Computed values

When Ti substituting for Sc (next to 12 Al, 3 La and 1 Sc) in LaSc3Al8 (Cm) (1 in 9) is calculated with PBEsol, the D(E) averaged from about 0.4 eV below to about 0.4 eV above EF is 0.599 states/eV per atom. When Ta substituting for Mo in Mg2Mo3O8 (P63mc) (1 in 6) is calculated with r2SCAN (remark: doubtful: a label or description may not fit the structure that was computed), the D(E) averaged from about 0.4 eV below to about 0.4 eV above EF is 0.136 states/eV per atom. When F substituting for O in YAsO (Cm) (1 in 10) is calculated with HSE06 (remark: doubtful), the D(E) averaged from about 0.4 eV below to about 0.4 eV above EF is 0.110 states/eV per atom. We ran BEEF-vdW on phosphorus at the selenium position (P_Se) (site 3 of 4) in TaMo3S4Se4 (P1, no. 1) (1 in every 8 substituted) and found that its D(E) averaged from about 0.4 eV below to about 0.4 eV above EF is 0.411 states/eV per atom. When PbSiGe6 (I-4, no. 82) is calculated with revTPSS, the D(E) averaged from about 0.4 eV below to about 0.4 eV above EF is 0.062 states/eV per atom. We ran HISS on a neutral Ti-on-Si antisite in TiPd5Si (P4/mmm) (28-atom cell) and found that its D(E) averaged from about 0.4 eV below to about 0.4 eV above EF is 0.205 states/eV per atom. We ran PBEsol on γ-MoC and found that its D(E) averaged from about 0.4 eV below to about 0.4 eV above EF is 0.229 states/eV per atom. When a neutral Mg-on-Zn antisite in MgPd2Zn (I4/mmm) (32-atom cell) is calculated with r2SCAN, the D(E) averaged from about 0.4 eV below to about 0.4 eV above EF is 0.255 states/eV per atom. When hafnium at the niobium position (Hf_Nb) in NbCo4Ni (F-43m, no. 216) (1 in every 4 substituted) is calculated with PBEsol, the D(E) averaged from about 0.4 eV below to about 0.4 eV above EF is 1.446 states/eV per atom, the spin polarisation in the vicinity of the Fermi level is -55.96 % and the maximum spin magnetic moment on a single atom is 1.091 μ_B. When a neutral molybdenum vacancy (V_Mo) (site 2 of 3) in ordered W0.5Mo1.5N (P-4m2, no. 115) (24-atom simulation cell) is calculated with r2SCAN+SOC, the D(E) averaged from about 0.4 eV below to about 0.4 eV above EF is 0.513 states/eV per atom. We ran HSE06 on Co2Cu2Al3 (Cm, no. 8) and found that its D(E) averaged from about 0.4 eV below to about 0.4 eV above EF is 0.191 states/eV per atom, its spin polarisation in the vicinity of the Fermi level is -2.29 % and its maximum spin magnetic moment on a single atom is 1.818 μ_B. We ran vdW-DF-cx on RhCu2In (P4/mmm, no. 123) and found that its D(E) averaged from about 0.4 eV below to about 0.4 eV above EF is 0.289 states/eV per atom.